Formula; Space group; Functional; Result
hexagonal Ta₂V₃Si; No. 194; r2SCAN; "one-dimensional r.m.s. amplitude of vibration of tantalum atoms at 0 K 0.029 Å; one-dimensional r.m.s. amplitude of vibration of vanadium atoms at 0 K 0.040 Å; one-dimensional r.m.s. amplitude of vibration of silicon atoms at 0 K 0.048 Å"
cubic Rb₂CaMnF₆; No. 225; r²SCAN+U; "one-dimensional r.m.s. amplitude of vibration of rubidium atoms at 0 K 0.053 Å; one-dimensional r.m.s. amplitude of vibration of calcium atoms at 0 K 0.045 Å; one-dimensional r.m.s. amplitude of vibration of manganese atoms at 0 K 0.043 Å; one-dimensional r.m.s. amplitude of vibration of fluorine atoms at 0 K 0.077 Å"
trigonal Mg₂Al₂S₅; No. 164; r²SCAN+rVV10; "one-dimensional r.m.s. amplitude of vibration of magnesium atoms at 0 K 0.059 Å; one-dimensional r.m.s. amplitude of vibration of aluminum atoms at 0 K 0.052 Å; one-dimensional r.m.s. amplitude of vibration of sulfur atoms at 0 K 0.052 Å"
tetragonal BeCdSn₂As₄; No. 82; r²SCAN+rVV10; "one-dimensional r.m.s. amplitude of vibration of beryllium atoms at 0 K 0.071 Å; one-dimensional r.m.s. amplitude of vibration of cadmium atoms at 0 K 0.044 Å; one-dimensional r.m.s. amplitude of vibration of tin atoms at 0 K 0.039 Å; one-dimensional r.m.s. amplitude of vibration of arsenic atoms at 0 K 0.042 Å"
trigonal SrMg₂FeH₈; No. 164; r2SCAN; "one-dimensional r.m.s. amplitude of vibration of strontium atoms at 0 K 0.043 Å; one-dimensional r.m.s. amplitude of vibration of magnesium atoms at 0 K 0.056 Å; one-dimensional r.m.s. amplitude of vibration of iron atoms at 0 K 0.039 Å; one-dimensional r.m.s. amplitude of vibration of hydrogen atoms at 0 K 0.138 Å"
pyrochlore La2Hf2O7; Fd-3m; r2SCAN; "one-dimensional r.m.s. amplitude of vibration of lanthanum atoms at 0 K 0.035 Å; one-dimensional r.m.s. amplitude of vibration of hafnium atoms at 0 K 0.027 Å; one-dimensional r.m.s. amplitude of vibration of oxygen atoms at 0 K 0.057 Å"
EuMoO4; I41/a; r2SCAN; "one-dimensional r.m.s. amplitude of vibration of europium atoms at 0 K 0.034 Å; one-dimensional r.m.s. amplitude of vibration of molybdenum atoms at 0 K 0.035 Å; one-dimensional r.m.s. amplitude of vibration of oxygen atoms at 0 K 0.062 Å"
monoclinic Ca₂V₂O₇(O₂); No. 15; r2SCAN; "one-dimensional r.m.s. amplitude of vibration of calcium atoms at 0 K 0.052 Å; one-dimensional r.m.s. amplitude of vibration of vanadium atoms at 0 K 0.041 Å; one-dimensional r.m.s. amplitude of vibration of oxygen atoms at 0 K 0.078 Å"
trigonal scandium(III) telluride; No. 163; r²SCAN+rVV10; "one-dimensional r.m.s. amplitude of vibration of scandium atoms at 0 K 0.049 Å; one-dimensional r.m.s. amplitude of vibration of tellurium atoms at 0 K 0.039 Å"
tetragonal TiGeO₄; No. 119; r2SCAN; "one-dimensional r.m.s. amplitude of vibration of titanium atoms at 0 K 0.036 Å; one-dimensional r.m.s. amplitude of vibration of germanium atoms at 0 K 0.033 Å; one-dimensional r.m.s. amplitude of vibration of oxygen atoms at 0 K 0.053 Å"
monoclinic C₈H₁₀O₈P₂U; No. 14; r²SCAN+rVV10; "one-dimensional r.m.s. amplitude of vibration of uranium atoms at 0 K 0.032 Å; one-dimensional r.m.s. amplitude of vibration of hydrogen atoms at 0 K 0.137 Å; one-dimensional r.m.s. amplitude of vibration of carbon atoms at 0 K 0.064 Å; one-dimensional r.m.s. amplitude of vibration of phosphorus atoms at 0 K 0.048 Å; one-dimensional r.m.s. amplitude of vibration of oxygen atoms at 0 K 0.069 Å"
rhombohedral zinc nitrate; No. 148; r2SCAN; "one-dimensional r.m.s. amplitude of vibration of zinc atoms at 0 K 0.048 Å; one-dimensional r.m.s. amplitude of vibration of nitrogen atoms at 0 K 0.054 Å; one-dimensional r.m.s. amplitude of vibration of oxygen atoms at 0 K 0.067 Å"
monoclinic ZnMnSi₂O₆; No. 15; r²SCAN+U; "one-dimensional r.m.s. amplitude of vibration of zinc atoms at 0 K 0.043 Å; one-dimensional r.m.s. amplitude of vibration of manganese atoms at 0 K 0.044 Å; one-dimensional r.m.s. amplitude of vibration of silicon atoms at 0 K 0.041 Å; one-dimensional r.m.s. amplitude of vibration of oxygen atoms at 0 K 0.057 Å"
Ga2Se2S; Cc; r2SCAN; "one-dimensional r.m.s. amplitude of vibration of gallium atoms at 0 K 0.045 Å; one-dimensional r.m.s. amplitude of vibration of selenium atoms at 0 K 0.046 Å; one-dimensional r.m.s. amplitude of vibration of sulfur atoms at 0 K 0.052 Å"
PbFCl-type terbium oxychloride; -; r2SCAN; "one-dimensional r.m.s. amplitude of vibration of terbium atoms at 0 K 0.031 Å; one-dimensional r.m.s. amplitude of vibration of oxygen atoms at 0 K 0.052 Å; one-dimensional r.m.s. amplitude of vibration of chlorine atoms at 0 K 0.057 Å"
monoclinic sodium hydrosulfide; No. 11; r2SCAN; "one-dimensional r.m.s. amplitude of vibration of sodium atoms at 0 K 0.080 Å; one-dimensional r.m.s. amplitude of vibration of hydrogen atoms at 0 K 0.182 Å; one-dimensional r.m.s. amplitude of vibration of sulfur atoms at 0 K 0.067 Å"
X1-erbium monosilicate; -; r2SCAN; "one-dimensional r.m.s. amplitude of vibration of erbium atoms at 0 K 0.030 Å; one-dimensional r.m.s. amplitude of vibration of silicon atoms at 0 K 0.039 Å; one-dimensional r.m.s. amplitude of vibration of oxygen atoms at 0 K 0.055 Å"
orthorhombic ordered Cd₀.₇₅Zn₀.₂₅O; No. 31; r2SCAN; "one-dimensional r.m.s. amplitude of vibration of cadmium atoms at 0 K 0.042 Å; one-dimensional r.m.s. amplitude of vibration of zinc atoms at 0 K 0.044 Å; one-dimensional r.m.s. amplitude of vibration of oxygen atoms at 0 K 0.058 Å"
BaZn2; C2/c; r2SCAN; "one-dimensional r.m.s. amplitude of vibration of barium atoms at 0 K 0.046 Å; one-dimensional r.m.s. amplitude of vibration of zinc atoms at 0 K 0.056 Å"
monoclinic LiCuO₂; No. 12; r2SCAN; "one-dimensional r.m.s. amplitude of vibration of lithium atoms at 0 K 0.090 Å; one-dimensional r.m.s. amplitude of vibration of copper atoms at 0 K 0.038 Å; one-dimensional r.m.s. amplitude of vibration of oxygen atoms at 0 K 0.057 Å"
tetragonal CsNaS; No. 129; r²SCAN+rVV10; "one-dimensional r.m.s. amplitude of vibration of cesium atoms at 0 K 0.049 Å; one-dimensional r.m.s. amplitude of vibration of sodium atoms at 0 K 0.069 Å; one-dimensional r.m.s. amplitude of vibration of sulfur atoms at 0 K 0.060 Å"
hexagonal K₃DySi₂O₇; No. 193; r2SCAN; "one-dimensional r.m.s. amplitude of vibration of potassium atoms at 0 K 0.061 Å; one-dimensional r.m.s. amplitude of vibration of dysprosium atoms at 0 K 0.030 Å; one-dimensional r.m.s. amplitude of vibration of silicon atoms at 0 K 0.041 Å; one-dimensional r.m.s. amplitude of vibration of oxygen atoms at 0 K 0.063 Å"
orthorhombic CsLaCdTe₃; No. 63; r²SCAN+rVV10; "one-dimensional r.m.s. amplitude of vibration of cesium atoms at 0 K 0.052 Å; one-dimensional r.m.s. amplitude of vibration of lanthanum atoms at 0 K 0.040 Å; one-dimensional r.m.s. amplitude of vibration of cadmium atoms at 0 K 0.047 Å; one-dimensional r.m.s. amplitude of vibration of tellurium atoms at 0 K 0.043 Å"
CuZn2AlTe4; I-42m; r²SCAN+rVV10; "one-dimensional r.m.s. amplitude of vibration of copper atoms at 0 K 0.052 Å; one-dimensional r.m.s. amplitude of vibration of zinc atoms at 0 K 0.049 Å; one-dimensional r.m.s. amplitude of vibration of aluminum atoms at 0 K 0.054 Å; one-dimensional r.m.s. amplitude of vibration of tellurium atoms at 0 K 0.039 Å"